GaHf$_4$N$_3$ (P6$_3$/mmc)
functional: r²SCAN
minimum over directions of the r2SCAN phonon-limited resistivity ρ at 300 K: 34.43 μΩ cm

V5C2 (C2/c)
functional: r²SCAN
minimum over directions of the r2SCAN phonon-limited resistivity ρ at 300 K: 47.09 μΩ cm

ZrNb2C2 (Immm)
functional: r²SCAN
minimum over directions of the r2SCAN phonon-limited resistivity ρ at 300 K: 12.03 μΩ cm

Tm$_4$Os$_7$Ge$_6$ (Im$\bar{3}$m)
functional: r²SCAN
minimum over directions of the r2SCAN phonon-limited resistivity ρ at 300 K: 113.33 μΩ cm

C15 MgCu$_2$
functional: r²SCAN
minimum over directions of the r2SCAN phonon-limited resistivity ρ at 300 K: 4.67 μΩ cm

Li$_2$ThPt$_2$ (R$\bar{3}$m)
functional: r²SCAN
minimum over directions of the r2SCAN phonon-limited resistivity ρ at 300 K: 14.39 μΩ cm
r2SCAN electrical resistivity anisotropy ratio (max/min): 1.81
phonon-limited resistivity at 77 K from the Ziman formula (r2SCAN): 4.05 μΩ cm
temperature coefficient of the phonon-limited resistivity at 300 K in r2SCAN: 0.354 % per K
Drude relaxation time at 300 K (r2SCAN): 13.6 fs
unscreened plasma frequency ω$_p$ from the r²SCAN functional: 4.18 eV

Sc$_5$Ni$_2$Al$_3$ (Cmcm)
functional: r²SCAN
minimum over directions of the r2SCAN phonon-limited resistivity ρ at 300 K: 71.80 μΩ cm

TlCu$_4$Se$_3$ (P4/mmm)
functional: r²SCAN
minimum over directions of the r2SCAN phonon-limited resistivity ρ at 300 K: 49.44 μΩ cm

γ-TiCu (P4/nmm)
functional: r²SCAN
minimum over directions of the r2SCAN phonon-limited resistivity ρ at 300 K: 16.36 μΩ cm

Ho3N2Se (P63/mmc)
functional: r²SCAN
minimum over directions of the r2SCAN phonon-limited resistivity ρ at 300 K: 16.89 μΩ cm
r2SCAN electrical resistivity anisotropy ratio (max/min): 67.00
phonon-limited resistivity at 77 K from the Ziman formula (r2SCAN): 2.90 μΩ cm
temperature coefficient of the phonon-limited resistivity at 300 K in r2SCAN: 0.409 % per K
Drude relaxation time at 300 K (r2SCAN): 15.5 fs
unscreened plasma frequency ω$_p$ from the r²SCAN functional: 3.55 eV

TaNb$_2$B$_4$ (Immm)
functional: r²SCAN
minimum over directions of the r2SCAN phonon-limited resistivity ρ at 300 K: 8.18 μΩ cm
r2SCAN electrical resistivity anisotropy ratio (max/min): 1.39
phonon-limited resistivity at 77 K from the Ziman formula (r2SCAN): 0.81 μΩ cm
temperature coefficient of the phonon-limited resistivity at 300 K in r2SCAN: 0.454 % per K
Drude relaxation time at 300 K (r2SCAN): 14.2 fs
unscreened plasma frequency ω$_p$ from the r²SCAN functional: 5.90 eV

Li$_6$Mg$_3$Ga (P2$_1$/m)
functional: r²SCAN
minimum over directions of the r2SCAN phonon-limited resistivity ρ at 300 K: 16.33 μΩ cm

Heusler MgNi$_2$Sb
functional: r²SCAN
minimum over directions of the r2SCAN phonon-limited resistivity ρ at 300 K: 19.32 μΩ cm
r2SCAN electrical resistivity anisotropy ratio (max/min): 1.00
phonon-limited resistivity at 77 K from the Ziman formula (r2SCAN): 4.05 μΩ cm
temperature coefficient of the phonon-limited resistivity at 300 K in r2SCAN: 0.345 % per K
Drude relaxation time at 300 K (r2SCAN): 7.7 fs
unscreened plasma frequency ω$_p$ from the r²SCAN functional: 5.72 eV

Ca$_4$Cu (C2/m)
functional: r²SCAN
minimum over directions of the r2SCAN phonon-limited resistivity ρ at 300 K: 12.54 μΩ cm
r2SCAN electrical resistivity anisotropy ratio (max/min): 1.40
phonon-limited resistivity at 77 K from the Ziman formula (r2SCAN): 2.87 μΩ cm
temperature coefficient of the phonon-limited resistivity at 300 K in r2SCAN: 0.348 % per K
Drude relaxation time at 300 K (r2SCAN): 28.0 fs
unscreened plasma frequency ω$_p$ from the r²SCAN functional: 3.43 eV

Zr$_2$AlN (P6$_3$/mmc)
functional: r²SCAN
minimum over directions of the r2SCAN phonon-limited resistivity ρ at 300 K: 22.32 μΩ cm

MAX-phase Zr$_2$InN
functional: r²SCAN
minimum over directions of the r2SCAN phonon-limited resistivity ρ at 300 K: 29.59 μΩ cm

Sc$_2$PdCu$_2$ (I4/mmm)
functional: r²SCAN
minimum over directions of the r2SCAN phonon-limited resistivity ρ at 300 K: 11.37 μΩ cm

HoPt$_4$ (Cmmm)
functional: r²SCAN
minimum over directions of the r2SCAN phonon-limited resistivity ρ at 300 K: 19.86 μΩ cm
r2SCAN electrical resistivity anisotropy ratio (max/min): 2.20
phonon-limited resistivity at 77 K from the Ziman formula (r2SCAN): 5.03 μΩ cm
temperature coefficient of the phonon-limited resistivity at 300 K in r2SCAN: 0.346 % per K
Drude relaxation time at 300 K (r2SCAN): 14.7 fs
unscreened plasma frequency ω$_p$ from the r²SCAN functional: 3.65 eV

dizirconium silicide (Zr$_2$Si) (I4/mcm)
functional: r²SCAN
minimum over directions of the r2SCAN phonon-limited resistivity ρ at 300 K: 11.99 μΩ cm
r2SCAN electrical resistivity anisotropy ratio (max/min): 2.59
phonon-limited resistivity at 77 K from the Ziman formula (r2SCAN): 2.42 μΩ cm
temperature coefficient of the phonon-limited resistivity at 300 K in r2SCAN: 0.380 % per K
Drude relaxation time at 300 K (r2SCAN): 19.2 fs
unscreened plasma frequency ω$_p$ from the r²SCAN functional: 3.54 eV

Cu$_4$Zn$_3$Ga$_2$ (P4/mmm)
functional: r²SCAN
minimum over directions of the r2SCAN phonon-limited resistivity ρ at 300 K: 6.65 μΩ cm
r2SCAN electrical resistivity anisotropy ratio (max/min): 1.64
phonon-limited resistivity at 77 K from the Ziman formula (r2SCAN): 1.43 μΩ cm
temperature coefficient of the phonon-limited resistivity at 300 K in r2SCAN: 0.352 % per K
Drude relaxation time at 300 K (r2SCAN): 11.2 fs
unscreened plasma frequency ω$_p$ from the r²SCAN functional: 7.56 eV